Simulation summary

r²SCAN+rVV10 gives a single In atom adsorbed on clean AlN(10-10) (not reacted with the substrate) (remark: this method missed its lab check) an adatom binding energy Eb, free-atom reference (positive = bound) of 2.19 eV.
transition-state theory on r²SCAN+rVV10 predicts that the reaction RuO4 → RuO3* + O* at a full inhibitor layer of butylamine (bound by BuNH2 → C4H10N* + ½ H2; 2.5 per nm²) on clean (0001) facet of Ru (1.57 nm² slab cell, gas phase at 10 Pa) (remark: not checked against measurements; from a constrained structure, not a true saddle; with estimated vibrations) has an Arrhenius activation energy for reaction from the adsorbed state (250 °C) of 0.46 eV, a log10 of the attempt frequency for reaction from the adsorbed state in s⁻¹ at 250 °C of 13.2, a base-10 logarithm of the unimolecular rate constant from the adsorbed state in s⁻¹ at 250 °C of 8.7, a log10(k_rev/s⁻¹) at 250 °C of 9.4 and a log10 of the gross forward rate per site in s⁻¹ at 250 °C, not corrected for the reverse reaction of 4.3.
r2SCAN meta-GGA gives Ca-doped monoclinic HfO2 (P21/c) with Ca on 3.12% of cation sites and charge-compensating vacancies on 1.56% of O sites (εxx = εyy = 0% referred to the polar phase's (111) plane, this phase's own lowest-energy orientation, one SQS realization, Hf31CaO63) (remark: not checked against measurements; the monoclinic phase is strongly distorted) a calculated bandgap energy (counting any defect levels) of 4.35 eV.
r²SCAN+rVV10 predicts that the band of the O-H stretch of OH bonded to Ge (3 modes per cell) at the reacting site before the step O-H* + Hf(NEtMe)4 → O-Hf(NEtMe)3* + HNEtMe on Ge(100)-(2×1) surface made up of H–Ge–Ge–OH dimers with all OH groups on one side of the row (slab model with a cell area of 1.3 nm²) has an ω_harm (intensity-weighted mean) of 3759 1/cm, a band position with Morse anharmonic correction of 3571 1/cm and a harmonic wavenumber with deuterium substituted for hydrogen of 2737 1/cm.
r²SCAN+rVV10 predicts that single manganese adatom on suspended monolayer SnS2 (1T polytype) without defects (remark: not checked against measurements; assumes that the spin changes freely) has a ΔE‡ for passage through the sheet, relative to the landing site of 2.76 eV.
GGA-PBEsol predicts that TiO2:Sb,N (rutile, 1 Sb_Ti + 1 N_O in 8 f.u.) (Imm2 symmetry, lowest in energy of the configurations tested, relaxed at zero stress, axes as in ideal rutile (a ≤ b)) (remark: the same calculation in PBEsol on the r2SCAN+rVV10 structure missed its lab check) has an a-axis high-frequency permittivity ε∞ of 6.83, a clamped-ion permittivity along the b axis of 6.83 and a high-frequency dielectric constant along c of 8.50.
r²SCAN+rVV10 predicts that Sr-doped monoclinic Hf0.5Zr0.5O2 (P21/c) with Sr on 3.12% of cation sites and charge-compensating vacancies on 1.56% of O sites (εxx = εyy = 0% referred to the polar phase's (111) plane, this phase's own lowest-energy orientation, one SQS realization, Zr16Hf15SrO63) (remark: the monoclinic phase is strongly distorted) has an effective coordination number of strontium of 6.2, a mean bond distance of Sr to its bonded neighbours of 2.424 angstrom, an effective coordination number of hafnium of 6.1, a mean bond distance of Hf to its bonded neighbours of 2.109 angstrom, an effective coordination number of zirconium of 6.1 and a mean bond distance of Zr to its bonded neighbours of 2.129 angstrom.
B2GP-PLYP-D3(BJ)//ωB97X-D3(BJ) predicts that the gas-phase dissociative ionization e⁻ + ZnMe(OSiH3) → Zn(OSiH3) + CH3⁺ + 2 e⁻ (remark: not checked against measurements) has an Eth (thermochemical, 0 K) of 12.98 eV.
optB88-vdW on rev-vdW-DF2 geometries gives an ordered monolayer of the alkene C12H7F17 (Si-H* + R-CH=CH2 → Si-CH2CH2R*, R = 1H,1H,2H,2H-perfluorodecyl) on Si(100)-(2×1), with one H on each dimer atom (remark: this kind of calculation missed its lab check) a more stable of the coverages 2.26 and 3.38 by energy per molecule of 3.38 molecules/nm².
HSE06 hybrid DFT gives O on Se's site in free-standing monolayer SnSe (puckered) (remark: a lower bound, as the guest's own compounds aren't counted; not checked against measurements) a neutral-state formation energy, Sn-rich, relative to O2 gas for O of -1.78 eV and a neutral-state formation energy, Se-rich, relative to O2 gas for O of -0.99 eV.
transition-state theory with Eckart tunneling on ωB97M-V//ωB97X-D3(BJ) predicts that the gas-phase silylation reaction PtCl2(CO)2 + SiH2Cl2 → Pt(SiHCl2)Cl(CO)2 + HCl (remark: not checked against measurements; a lower saddle may exist) has a common logarithm of the limiting high-pressure reaction probability per collision at 100 °C of -21.8, a common logarithm of the limiting high-pressure reaction probability per collision at 200 °C of -18.4, a common logarithm of the limiting high-pressure reaction probability per collision at 300 °C of -16.2 and a common logarithm of the limiting high-pressure reaction probability per collision at 400 °C of -14.6.
ωB97X-D3(BJ) gives gaseous Ga(CF3)⁻ (doublet, anion of: (trifluoromethyl)gallium) a Ga–C distance of 2.199 angstrom.
transition-state theory on rev-vdW-DF2//r²SCAN+rVV10 gives the reaction [C6H17N2Si]* + MoO2(acac)2 → acac* + [C6H17N2Si]MoO2(acac)* (MoO2(acac)2 = bis(acetylacetonato)dioxomolybdenum) at a full inhibitor layer of bis(dimethylamino)dimethylsilane (bound by SiMe2(NMe2)2 → SiC6H17N2* + ½ H2; 2.0 per nm²) on bare Mo(110) (1.54 nm² cell, gas at 10 Pa) (remark: not checked against measurements; from a constrained structure, not a true saddle; the adsorbed precursor is ionized, so this holds only at about one per cell; the final products' energy is unknown; with estimated vibrations) a log10 of net reaction events per site per second at 150 °C, disregarding competing reactions of -39.6, a log10 of net reaction events per site per second at 250 °C, disregarding competing reactions of -33.1 and a log10 of net reaction events per site per second at 350 °C, disregarding competing reactions of -28.6.
rev-vdW-DF2 gives the band of the Si-O stretch of OH bonded to Si (mixed with the motion of the slab's own bonds; bend of OH bonded to Si; one mode per cell) at the reacting site before the step O-HfCl3* + NH3 → O-HfCl2(NH2)* + HCl (earlier: HfCl4 binds at O-H and loses Cl as HCl) on (101) surface of α-cristobalite SiO2 with 4.9 Q³ silanols/nm² (slab model with a cell area of 1.6 nm²) (remark: not checked against measurements) an out-of-plane IR intensity per cell of 1.2 km/mol.
LAK on r²SCAN geometries gives a Zn atom (neighbours O at 2.03, 2.04, 2.07 and 2.22 Å; H at 1.71 Å; nearest metal Zn at 3.08 Å; 1.71 Å from the defect) at interstitial H (charge -1; as H on metal; nearest metals Zn at 1.7 Å, In at 1.9 Å, Zn at 2.6 Å, Zn at 3.4 Å and Ga at 3.4 Å) in glassy InGaZnO4 (remark: such values missed their lab check; a learned potential made the glass; usually not the lowest form at this charge) an electric quadrupole interaction constant C_Q(⁶⁷Zn) of 10.0 MHz and a quadrupolar asymmetry parameter ηQ of 0.52.
CCSD(T)//ωB97X-D3(BJ) predicts that the electron-induced heterolytic cleavage XeF3 → XeF2⁺ + F⁻ in the gas phase (remark: not checked against measurements) has an Eth (thermochemical, 0 K) of 9.04 eV.
r²SCAN+rVV10//rev-vdW-DF2 predicts that the decomposition of surface-bound IrF6 to surface-bound IrF5 and F on Ir(111) with 7.8 coadsorbed Si atoms per nm² (periodic surface cell of 1.03 square nanometres) (remark: the same calculation in rev-vdW-DF2 missed its lab check on clean surfaces' barriers; the surface itself rearranges; an adsorbed state may be short-lived; it may split as it lands; further bonds break past the saddle) has an activation energy from the adsorbed reactant of 0.01 eV.
GGA-PBEsol predicts that interstitial F (F_i) diffusion in wurtzite GaN [P63mc, No. 186] (path: the lowest for long-range travel along one line, charge -1) (remark: a rival form or path lies close; not checked against measurements) has a lowest eigenvalue of the saddle-point elastic dipole tensor relative to the orientation-averaged ground state (positive for lattice expansion) of -9.0 eV, a second-largest eigenvalue of the migration dipole tensor P_sad − ⟨Pgs⟩, ground state averaged over its orientations, positive sign for dilation of 9.0 eV and a largest principal value of the saddle-point elastic dipole tensor relative to the orientationally averaged ground-state dipole tensor (positive for lattice expansion) of 9.0 eV.
rev-vdW-DF2//r²SCAN+rVV10 predicts that the HF adsorption complex on an isolated two-dimensional WS2 single layer (0.72 intact molecules per nm²) (remark: not checked against measurements) has a binding energy to the surface (negative if bound) of -0.14 eV.
RPBE gives B (interstitial) at the Al3Sc/TiN coincidence interface ((111)∥(111), Ti-terminated TiN) (solute coverage 1 atom per 0.87 nm², 1:4 coincidence cell, 0° rotation, TiN strained -3.4% and -3.4%) (remark: the same calculation in r2SCAN missed its lab check; an idealized interface, with no sites tried inside the TiN; the conductor would break within itself first) a solute-induced change in the work of separation per solute atom in the Rice-Wang model, solute on the TiN side after fracture (negative = embrittling) of -0.35 eV.
a collision-limit estimate on CCSD(T)//PBE0-D3(BJ) predicts that the gas-phase reaction ZrF4(NMe3) → ZrF4 + NMe3 (remark: not checked against measurements) has an upper bound on log10(k∞/s⁻¹) at 200 °C of 5.2, an upper bound on log10(k∞/s⁻¹) at 300 °C of 7.5 and an upper bound on log10(k∞/s⁻¹) at 400 °C of 9.1.
r²SCAN+rVV10 predicts that an unsupported (001) nanosheet comprising 8 cationic layers of m-ZrO2 (P21/c) (with 2 adsorbed H2O per face in a 27 Å² surface unit cell) (remark: not checked against measurements; sensitive to the arrangement of H; the k-mesh can miss a band edge) has a mean IE of the two faces of 6.44 eV, an electron affinity χ (two-surface average) of 2.25 eV and a calculated bandgap energy (counting any surface states) of 4.19 eV.
r2SCAN meta-GGA gives an In atom (bonded to 5 O; 3.59 Å from the defect) at interstitial H (charge -1; as a hydroxyl; nearest metals Zn at 2.3 Å, Zn at 2.5 Å, Zn at 2.6 Å, In at 2.9 Å and Zn at 2.9 Å) in amorphous In-Ga-Zn oxide (In:Ga:Zn = 1:1:2) (remark: not checked against measurements; a learned potential made the glass; it may ionize in a larger cell; metals trap two of the electrons, and in HSE06 such forms are almost never as stable as charge +1; includes a lasting rearrangement of the glass; without the cell's charged background, about 0.2 eV higher per unit of positive charge; with the core hole its sign may differ) an In 1s binding energy shift in the initial-state approximation, relative to the In mean in the pristine film of 0.34 eV and an initial-state chemical shift of the In 1s XPS binding energy from the same atom's defect-free value of -0.14 eV.
HSE06+rVV10 on r²SCAN+rVV10 geometries gives one Cu atom on a freestanding ML h-BN membrane with a single N-site vacancy (V_N) (remark: not checked against measurements; leaving the opening costs more) an Ea for penetration of the sheet from above, from the landing site of 2.45 eV and an activation energy for passing through the sheet from below, starting from the landing site of 2.46 eV.
scalar-relativistic Hartree-Fock gives an isolated Au⁰–Hg⁰ atom pair (lowest state found, classical two-body scattering using the repulsive portion of V(R), COM collision energy) (remark: not checked against measurements) a momentum-transport cross section for collisions at 100 eV of 6.22 Å², a momentum-transport cross section for collisions at 300 eV of 4.09 Å², a momentum-transport cross section for collisions at 1000 eV of 2.39 Å² and a momentum-transport cross section for collisions at 3000 eV of 1.38 Å².
a collision-limit estimate on ωB97M(2)//PBE0-D3(BJ) with Lindemann falloff predicts that the gas-phase reaction TaCl4 → TaCl3 + Cl (remark: not checked against measurements; a ground state's spin is unsure) has a log10 of an upper bound on the rate constant in s⁻¹ at 300 °C, in 100 Pa of N2 of -22.0.
transition-state theory with Eckart tunneling on r²SCAN-D4//ωB97X-D3(BJ) gives the vapor-phase reaction between the acetylacetonato complex Rh(acac) and CH4 yielding RhH(acac)(CH3) (acac: acetylacetonate) (remark: the same calculation in ωB97M-V missed its lab check on rates; a ground state's spin is unsure; needs a change of spin, so may be far slower; overstated, as the saddle lies below the reactants; may be far slower at low pressure) a singlet-channel log₁₀[k∞(100 °C)/(cm³ molecule⁻¹ s⁻¹)] of -9.2, a singlet-channel log₁₀[k∞(200 °C)/(cm³ molecule⁻¹ s⁻¹)] of -9.2, a singlet-channel log₁₀[k∞(300 °C)/(cm³ molecule⁻¹ s⁻¹)] of -9.2 and a singlet-channel log₁₀[k∞(400 °C)/(cm³ molecule⁻¹ s⁻¹)] of -9.4.
LC-ωPBE-D3(BJ)/SMD//B3LYP-D4 with no outer waters and a literature proton hydration energy gives the deprotonation of [In(C2H6O7P2)(OH)(H2O)3] to [In(C2H5O7P2)(OH)(H2O)3]⁻ and H⁺ in aqueous solution (ligand, in any protonation state: 1-hydroxyethane-1,1-diphosphonate) (remark: the same calculation in ωB97M-V/SMD missed its lab check; the method's mean absolute error on like measurements is 4.1 log units) an acid dissociation constant (pKa) at 25 °C of 3.3.
LAK ΔSCF on r²SCAN geometries predicts that a Zn atom (neighbours O at 1.91, 1.99, 2.06 and 2.18 Å; nearest metal Zn at 2.67 Å; 2.04 Å from the defect) at an O vacancy (charge +2; the missing O was bonded to 1 In, 2 Ga and 1 Zn; nearest metals Zn at 2.0 Å, In at 2.1 Å, Ga at 2.2 Å, Ga at 2.3 Å and In at 3.7 Å) in In-Ga-Zn oxide (amorphous, 3:1:2 metal atomic ratio) (remark: not checked against measurements; a learned potential made the glass; includes a lasting rearrangement of the glass; without the cell's charged background, about 0.2 eV higher per unit of positive charge) has a XPS chemical shift ΔEb of the Zn 2p level relative to its mean in the defect-free film of 0.45 eV.
r²SCAN + Boltzmann transport with a constant mean free path predicts that orthorhombic Ca2MgPt2 [Immm, No. 71] (r2SCAN-optimized geometry with lattice parameters a < b < c) (remark: this method missed its lab check; the bands' parts of the mean Hall coefficient nearly cancel, so unequal scattering could change even its sign) has a 1/(e·abs(mean RH)) at 295 K of 11.2 ×10²² cm⁻³ and a Hall mobility per nm of mean free path at 295 K of 0.378 cm²/Vs.
RPBE-D3//r²SCAN+rVV10 gives SiHMe3 adsorbed on bare α-Al2O3(0001) (coverage 0.73 per nm², reacted: split into SiC2H7 (on Al and O) and CH3 (on Al), 1 Si-C bond opened) (remark: not checked against measurements; other products may be lower) a reactive adsorption energy from the gas (negative if exothermic) of -1.17 eV.
RPBE//rev-vdW-DF2 gives cyclo[CH2CH2CH2CH2CH2](ads) → cyclo[CH2CH2CH2CH2CH](ads) + H(ads) over Al-terminated Al3Ti (110) (remark: not checked against measurements) a reaction energy with each species adsorbed separately of 0.87 eV.